First-principles data

a-SiO2 (4.1 OH/nm²), C atom (in C2H7O3Si; bonded to 3 H and O; one of 2 alike) of the adsorbed product of the step O-Si(OMe)3* + H2O → O-Si(OH)(OMe)2* + MeOH (earlier: Si(OMe)4 binds at O-H and loses OMe as MeOH), coverage 0.69 per nm² | HSE06 ΔSCF on r2SCAN+rVV10 geometries (remark: not checked against measurements; one small patch, and a learned potential made the glass; the surface is metastable, as it has a lower form; the product may have lower forms) | core-level C 1s binding-energy shift (relative to C bonded to 3 H and O in gaseous Si(OMe)4) -0.07 eV